Calculated properties

compound	case	theory	remark	smallest of the three pseudocubic lattice parameters [angstrom]	intermediate edge length of the pseudocubic cell [angstrom]	longest pseudocubic lattice parameter [angstrom]
polar orthorhombic Hf₀.₅Zr₀.₅O₂ (space group 29) with cation-site Y at 6.25% and compensating O vacancies on 1.56% of the O sublattice	epitaxial constraint: polar phase (111), biaxial strain -1%, orientation of lowest energy for this phase, 1 SQS, Hf₁₅Zr₁₅Y₂O₆₃	DFT (r2SCAN)	not checked against measurements	5.062	5.089	5.249
Dy-doped antipolar orthorhombic Pbca ZrO₂ with 18.8% Dy on the cation sites and 4.69% charge-compensating O vacancies on the O sites	zero stress, one Zr₂₆Dy₆O₆₁ special quasirandom structure (SQS)	r2SCAN+rVV10	not checked against measurements; the antipolar phase is strongly distorted; a more distorted form of the stress-free antipolar phase is lower	5.103	5.162	5.260
monoclinic (P21/c) Hf0.5Zr0.5O2 with uncompensated vacancies on 6.25% of the O sites	stress-free, one quasi-random Hf16Zr16O60 cell	DFT (LDA)	not checked against measurements	5.043	5.168	5.175
Ba-doped tetragonal (P42/nmc) ZrO₂ with Ba on 3.12% of cation sites and compensating vacancies on 1.56% of O sites	epitaxial constraint: polar phase (111), biaxial strain -3%, orientation of lowest energy for this phase, 1 SQS, Zr₃₁BaO₆₃	DFT-PBEsol	not checked against measurements; the tetragonal cell is distorted, and is tetragonal only on average	5.128	5.135	5.274
Ga,Sc-codoped t-ZrO₂ (P42/nmc) with 3.12% Ga and 3.12% Sc on the cation sublattice and 1.56% of O sites vacant for charge compensation	zero stress, one Zr₃₀GaScO₆₃ special quasirandom structure (SQS)	DFT (LDA)	not checked against measurements	5.028	5.029	5.082
tetragonal (P42/nmc) Hf0.5Zr0.5O2 with Mg on 3.12% of the cation sites and compensating vacancies on 1.56% of the O sites	clamped to the polar phase's (111) plane at -2% biaxial strain, in its own lowest orientation, one quasi-random Zr16Hf15MgO63 cell	r2SCAN+rVV10	not checked against measurements; the tetragonal cell is distorted, and is tetragonal only on average	5.066	5.071	5.202
Pca2₁ HfO₂ with 6.25% Si on the cation sites	epitaxial constraint: polar phase (111), biaxial strain -1%, orientation of lowest energy for this phase, 1 SQS, Hf₃₀Si₂O₆₄	DFT (LDA)	not checked against measurements	4.927	4.959	5.205
tetragonal (P42/nmc) ZrO2 with Ge on 18.8% of the cation sites	stress-free, one quasi-random Zr26Ge6O64 cell	DFT (r2SCAN)	not checked against measurements; the tetragonal cell is distorted, and is tetragonal only on average; the atoms moved further after the cell was relaxed, which leaves some stress	5.032	5.033	5.262